Within DFT-HSE06, Ga_{Si} in Mn2AlSi (space group P4/mmm) (on 1 of 8 sublattice sites) (remark: doubtful: it includes the strain energy of another functional's geometry) is found to have a substitution energy of -0.45 eV. Within rev-vdW-DF2, the (100) facet of TiSiNbGe3 (space group C2) (film thickness 6.4 Å) is found to have a work function of 4.35 eV. Within DFT-HSE06, the (10-11) facet of BaMg2Ag2Ga2 (space group R-3m) (film thickness 11.6 Å) is found to have a work function of 3.35 eV. The (001) facet of Pd4Ag (space group Immm) (film thickness 13.8 Å) was studied in DFT-HSE06, where its theoretical band gap equals 0.00 eV. Within DFT-HSE06, the (0001) facet of Rh (space group R-3m) (film thickness 13.1 Å) is found to have a density of states within about 0.2 eV of the Fermi level of 0.965 states/eV per atom. The (100) surface of Ca2Sc2Sb2P (space group I4/mmm) (4.8 Å film) was studied in SG4, where its density of states within about 0.2 eV of the Fermi level equals 0.832 states/eV per atom. Within rVV10, V2CrS6 (space group C2/m) is found to have an energy of formation of -0.88 eV per atom. Within MS1, neutral V_{B} in GaBP2 (space group Pmc2_1) (32-atom supercell, referenced to the pure elements) (remark: doubtful: it includes the strain energy of another functional's geometry) is found to have a defect formation energy of 3.46 eV. Within r²SCAN+D3(BJ), neutral V_{S} (site 1 of 3) in ordered TiPtS1.5Se2.5 (space group Pm) (cell size N_atoms = 24) (remark: doubtful: the cell, or its vacuum, may be too small for this result) is found to have a mean outward shift of the defect site's first shell of neighbours of 0.335 Å and a largest shift of a host atom of 0.354 Å. Within DFT-r2SCAN, Pb substituting for As (site 2 of 5) in BeAs2 (space group C2/c) (1 in 16) is found to have a substitution energy of 1.49 eV. The (010) facet of Rb2TiF5 (space group Immm) (film thickness 12.6 Å) was studied in DFT-PBEsol, where its density of states within about 0.2 eV of the Fermi level equals 0.422 states/eV per atom, its spin polarisation near the Fermi level equals 93.12 % and its largest spin moment on one atom equals 0.788 μB. Neutral Te_{S} (site 1 of 3) in ordered GaTe0.25S0.75 (space group P3m1) (32-atom supercell, referenced to the pure elements) was studied in MACE-MPA-0+D3(BJ) (machine-learned potential), where its defect formation energy equals 0.96 eV. The (11-20) surface of V4C3 (space group R-3m) (5.8 Å film) was studied in N12 (remark: doubtful: it includes the strain energy of another functional's geometry), where its surface energy equals 3.41 J/m². Neutral V_{W} in SrW4O12 (space group Im-3m) (cell size N_atoms = 34) was studied in OFR2, where its density of states within about 0.4 eV of the Fermi level equals 0.350 states/eV per atom. Within DFT-r2SCAN, the (11-20) facet of TaNbCN (space group P3m1) (film thickness 6.0 Å) is found to have a theoretical band gap of 0.00 eV. Within DFT-PBEsol, the (11-20) surface of BaSrO2 (space group P-6m2) (7.3 Å film) is found to have a surface energy of 0.70 J/m². Within DFT-HSE06, Al_{Ge} in Ag2FeGeSe4 (space group Pm) (on 1 of 4 sublattice sites) is found to have a theoretical widest gap near the Fermi level of 1.366 eV. Within DFT-r2SCAN, LuScNi2Ga4 (space group Amm2) is found to have a volume of 15.8 Å³ per atom. The (100) surface of CoNiInSb (space group P21) (4.9 Å film) was studied in DFT-r2SCAN, where its surface energy equals 0.51 J/m². Within DFT-PBEsol, Y5RuIr4 (space group P4/mmm) is found to have a volume of 19.3 Å³ per atom. N_{O} in Na2CdTiO4 (space group I-4) (on 1 of 16 sublattice sites) was studied in EV93, where its theoretical gap between filled and empty levels equals 0.973 eV. Y3Ir7Ni2 (space group C2/m) was studied in r²SCAN+SOC, where its density of states within about 0.4 eV of the Fermi level equals 0.785 states/eV per atom. A two-dimensional (2D) nanosheet of YBr3 (space group R-3) (1L nanosheet) was studied in HSE06+D3(BJ), where its theoretical band gap equals 5.34 eV. Within DFT-r2SCAN, RuCo2Ni (space group P-6m2) is found to have a density of states within about 0.2 eV of the Fermi level of 0.981 states/eV per atom, a mean Fermi velocity of 3.153 10⁵ m/s, a spin polarisation near the Fermi level of -16.36 % and a largest spin moment on one atom of 1.943 μB.